Simulation summary

Hg2CdSeTe2 (space group P3m1), [1-100], [11-20] shear strain component = +3.6% by DFT (PBE) -> lowest optical phonon frequency at Γ (imaginary shown as negative) 19.84 cm-1
Sr2ScTaO6 (space group C2/c), +1% biaxial strain in the (001) plane by DFT (PBEsol) -> lowest optical phonon frequency at Γ (imaginary shown as negative) -54.39 cm-1